{"compound": "freestanding (100)-oriented tetragonal Hf0.5Zr0.5O2 (P42/nmc) thin film with a thickness of 8 cation layers", "system": "indexed on a 3.6 × 3.6 × 5.2 Å cell, Hf and Zr in alternate planes, with 3 × (O replaced by 2 F) on each face per 37 Å² cell", "method": "r2SCAN+rVV10", "remark": "not checked against measurements; it may have no barrier to the lower form; only metastable", "layer-averaged bond length for cation layer 1 (layer 1 at the face with the higher vacuum level) [Å]": 2.054, "layer-averaged bond length for cation layer 2 (layer 1 at the face with the higher vacuum level) [Å]": 2.151, "layer-averaged bond length for cation layer 3 (layer 1 at the face with the higher vacuum level) [Å]": 2.144, "layer-averaged bond length for cation layer 4 (layer 1 at the face with the higher vacuum level) [Å]": 2.149, "layer-averaged bond length for cation layer 5 (layer 1 at the face with the higher vacuum level) [Å]": 2.150, "layer-averaged bond length for cation layer 6 (layer 1 at the face with the higher vacuum level) [Å]": 2.132}
{"compound": "freestanding (110)-oriented tetragonal ZrO2 (P42/nmc) thin film with a thickness of 6 cation layers", "system": "indexed on a 3.6 × 3.6 × 5.2 Å cell, 2×1 cell, bare, held to its symmetry", "method": "r2SCAN+rVV10", "remark": "not checked against measurements; keeps its phase only while its symmetry is held", "mean cation–anion bond length in cation layer 1 (numbered from the surface, average of the two faces) [Å]": 2.083, "mean cation–anion bond length in cation layer 2 (numbered from the surface, average of the two faces) [Å]": 2.137, "mean cation–anion bond length in cation layer 3 (numbered from the surface, average of the two faces) [Å]": 2.152}
{"compound": "slab model of the orthorhombic Pca21 HfO2 (111) surface (free-standing, 5 cation layers)", "system": "polar axis c, with 4 H2O taken up on each face and 1 × (H⁺ taken off on the positive face and H⁺ added on the negative face) per 45 Å² cell", "method": "r2SCAN+rVV10", "remark": "not checked against measurements", "mean nearest-neighbor cation–anion distance in cation layer 1 from the polarization's positive face [Å]": 2.137, "mean nearest-neighbor cation–anion distance in cation layer 2 from the polarization's positive face [Å]": 2.130, "mean nearest-neighbor cation–anion distance in cation layer 3 from the polarization's positive face [Å]": 2.131, "mean nearest-neighbor cation–anion distance in cation layer 4 from the polarization's positive face [Å]": 2.130, "mean nearest-neighbor cation–anion distance in cation layer 5 from the polarization's positive face [Å]": 2.131}
{"compound": "a free-standing (101) film of 6 cation layers cut from rutile (P42/mnm) TiO2", "system": "2×1 cell, with 2 HF taken up on each face per 50 Å² cell", "method": "r2SCAN+rVV10", "remark": "not checked against measurements", "mean cation–anion bond length in cation layer 1 (numbered from the surface, average of the two faces) [Å]": 1.882, "mean cation–anion bond length in cation layer 2 (numbered from the surface, average of the two faces) [Å]": 1.942, "mean cation–anion bond length in cation layer 3 (numbered from the surface, average of the two faces) [Å]": 1.952}
{"compound": "freestanding (10-10)-oriented film of wurtzite AlN (P63mc, 6 cation layers thick)", "system": "at +2% biaxial strain, bare", "method": "r2SCAN+rVV10", "remark": "not checked against measurements", "mean cation–anion bond length in cation layer 1 (numbered from the surface, average of the two faces) [Å]": 1.837, "mean cation–anion bond length in cation layer 2 (numbered from the surface, average of the two faces) [Å]": 1.891, "mean cation–anion bond length in cation layer 3 (numbered from the surface, average of the two faces) [Å]": 1.906}
{"compound": "free-standing α-Ga2O3 in the corundum structure (R-3c, (01-12) slab, thickness = 3 cation layers)", "system": "indexed on a 5.0 × 5.0 × 13.4 Å cell, bare", "method": "r2SCAN+rVV10", "remark": "not checked against measurements", "layer-averaged bond length for cation layer 1 (layer 1 at the face with the higher vacuum level) [Å]": 1.876, "layer-averaged bond length for cation layer 2 (layer 1 at the face with the higher vacuum level) [Å]": 1.984, "layer-averaged bond length for cation layer 3 (layer 1 at the face with the higher vacuum level) [Å]": 1.930}
{"compound": "a free-standing (110) film of 4 cation layers cut from rutile (P42/mnm) GeO2", "system": "2×1 cell, with 1 H2O taken up on each face per 36 Å² cell", "method": "r2SCAN+rVV10", "remark": "not checked against measurements", "mean cation–anion bond length in cation layer 1 (numbered from the surface, average of the two faces) [Å]": 1.883, "mean cation–anion bond length in cation layer 2 (numbered from the surface, average of the two faces) [Å]": 1.888}